First-principles data

[r2SCAN with HSE06 band edges] SrZnO2 (Pnma), Al on Zn's site (remark: further charges may be stable): transition level above valence band (+1/0) = 3.82 eV, transition level below conduction band (+1/0) = 0.03 eV
[r2SCAN with HSE06 band edges] chalcopyrite As₂BeGe, germanium-site vacancy (remark: further charges may be stable): transition level above valence band (+1/0) = 0.02 eV, transition level below conduction band (+1/0) = 1.27 eV, transition level above valence band (0/-3) = 1.26 eV, transition level below conduction band (0/-3) = 0.04 eV
[r2SCAN with HSE06 band edges] Mg2B2O5 (P-1), O vacancy, site 2i at 0.06 0.86 0.3: transition level above valence band (+2/0) = 3.02 eV, transition level below conduction band (+2/0) = 4.15 eV, transition level above valence band (0/-1) = 5.81 eV, transition level below conduction band (0/-1) = 1.37 eV, transition level above valence band (-1/-2) = 6.22 eV, transition level below conduction band (-1/-2) = 0.96 eV
[HSE06] CFN₂Y (P2₁/m), silicon incorporated on the nitrogen sublattice, site 2e at 0.56 0.25 0.78 (remark: further charges may be stable): transition level above valence band (0/-1) = 2.67 eV, transition level below conduction band (0/-1) = 1.89 eV
[r2SCAN with HSE06 band edges] wolframite-type GaO₄Ta (P2/c), chlorine incorporated on the oxygen sublattice, site 4g at 0.23 0.11 0.92: transition level above valence band (+1/0) = 4.14 eV, transition level below conduction band (+1/0) = 1.00 eV
[HSE06] wolframite InO₄Ta, oxygen self-interstitial: transition level above valence band (+2/+1) = 0.89 eV, transition level below conduction band (+2/+1) = 4.41 eV, transition level above valence band (+1/0) = 1.06 eV, transition level below conduction band (+1/0) = 4.24 eV, transition level above valence band (0/-2) = 3.03 eV, transition level below conduction band (0/-2) = 2.27 eV
[HSE06] GeSb₂Te₄ (R3m), antimony-site vacancy, site 3a at 0 0 0.24: transition level above valence band (0/-1) = 0.00 eV, transition level below conduction band (0/-1) = 0.40 eV, transition level above valence band (-1/-2) = 0.00 eV, transition level below conduction band (-1/-2) = 0.40 eV, transition level above valence band (-2/-3) = 0.00 eV, transition level below conduction band (-2/-3) = 0.40 eV
[HSE06] La₂O₅Si (P2₁/c), silicon-site vacancy: transition level above valence band (0/-2) = 2.32 eV, transition level below conduction band (0/-2) = 3.92 eV, transition level above valence band (-2/-4) = 2.74 eV, transition level below conduction band (-2/-4) = 3.50 eV
[HSE06] rock-salt MgS, sulfur self-interstitial: transition level above valence band (+2/+1) = 0.37 eV, transition level below conduction band (+2/+1) = 3.44 eV, transition level above valence band (+1/0) = 0.76 eV, transition level below conduction band (+1/0) = 3.05 eV
[r2SCAN] monoclinic Ga₂O₃, sulfur–hydrogen defect pair (S(O)–Hᵢ) (remark: at or just beyond a band edge in HSE06): transition level above valence band (+1/-1) = 3.61 eV
[DD-RSH-CAM] ZnInGaO4 (R3m), Ag on In's site: transition level above valence band (+1/0) = 1.57 eV, transition level below conduction band (+1/0) = 2.89 eV, transition level above valence band (0/-1) = 2.58 eV, transition level below conduction band (0/-1) = 1.89 eV, transition level above valence band (-1/-2) = 3.53 eV, transition level below conduction band (-1/-2) = 0.94 eV
[HSE06] GeO₅Pb₃ (P2₁), fluorine incorporated on the oxygen sublattice, site 2a at 0.12 0.69 0.89: transition level above valence band (+1/-1) = 2.88 eV, transition level below conduction band (+1/-1) = 0.43 eV
[HSE06] Be₃Te₄Zn (P-43m), beryllium-site vacancy: transition level above valence band (0/-1) = 0.38 eV, transition level below conduction band (0/-1) = 2.33 eV, transition level above valence band (-1/-2) = 0.70 eV, transition level below conduction band (-1/-2) = 2.01 eV
[PBE0] m-O₂Zr, niobium–scandium defect pair (Nb(Zr)–Sc(Zr)): transition level above valence band (+1/0) = 0.81 eV, transition level above valence band (0/-1) = 4.40 eV, transition level above valence band (-1/-2) = 5.02 eV
[r2SCAN with HSE06 band edges] AgCuS (Cmcm), cadmium incorporated on the silver sublattice: transition level above valence band (+1/0) = 0.74 eV, transition level below conduction band (+1/0) = 0.28 eV, transition level above valence band (0/-1) = 0.80 eV, transition level below conduction band (0/-1) = 0.23 eV
[HSE06] bixbyite In₂O₃, titanium–oxygen defect pair (Ti(In)–Oᵢ): transition level above valence band (+2/+1) = 0.51 eV, transition level below conduction band (+2/+1) = 2.09 eV, transition level above valence band (+1/-1) = 2.18 eV, transition level below conduction band (+1/-1) = 0.42 eV
[HSE06] post-titanite CaGe₂O₅, germanium antisite on the calcium site: transition level above valence band (+2/0) = 2.94 eV, transition level below conduction band (+2/0) = 1.94 eV
[r2SCAN with HSE06 band edges] La₂O₅S₂Ti₂ (I4/mmm), oxygen-site vacancy, site 8g at 0 0.5 0.09 (remark: further charges may be stable; By its imaginary polar vibration the perfect crystal would distort at 0 K, and these numbers are for the undistorted form): transition level above valence band (+2/+1) = 1.83 eV, transition level below conduction band (+2/+1) = 0.24 eV
[r2SCAN with HSE06 band edges] rhombohedral DyFO, nitrogen incorporated on the oxygen sublattice (remark: further charges may be stable; 4f levels left out): transition level above valence band (+3/+2) = 1.41 eV, transition level below conduction band (+3/+2) = 5.25 eV, transition level above valence band (+2/0) = 2.02 eV, transition level below conduction band (+2/0) = 4.64 eV, transition level above valence band (0/-1) = 2.45 eV, transition level below conduction band (0/-1) = 4.21 eV
[r2SCAN with HSE06 band edges] BaH₂O₁₀V₂Zn₃ (R-3m), vanadium antisite on the zinc site (remark: By its imaginary polar vibration the perfect crystal would distort at 0 K, and these numbers are for the undistorted form): transition level above valence band (0/-1) = 4.03 eV, transition level below conduction band (0/-1) = 0.63 eV
[HSE06] anti-CdCl2-type Cs2O (R-3m), F on O's site: transition level above valence band (+1/0) = 2.21 eV, transition level below conduction band (+1/0) = 0.05 eV
[r2SCAN with HSE06 band edges] O₉P₂Sr₂Ti (Cc), strontium-site vacancy, site 4a at -0.0 0.04 -0.0: transition level above valence band (+1/-1) = 1.25 eV, transition level below conduction band (+1/-1) = 3.29 eV, transition level above valence band (-1/-2) = 1.52 eV, transition level below conduction band (-1/-2) = 3.02 eV
[HSE06] fergusonite NbO₄Y (C2/c), oxygen self-interstitial (remark: further charges may be stable): transition level above valence band (+2/0) = 0.72 eV, transition level below conduction band (+2/0) = 4.51 eV, transition level above valence band (0/-2) = 2.80 eV, transition level below conduction band (0/-2) = 2.44 eV
[DD-RSH-CAM] KPt2S3 (R-3m), Cl on S's site: transition level above valence band (+1/0) = 1.32 eV, transition level below conduction band (+1/0) = 1.18 eV, transition level above valence band (0/-1) = 2.04 eV, transition level below conduction band (0/-1) = 0.46 eV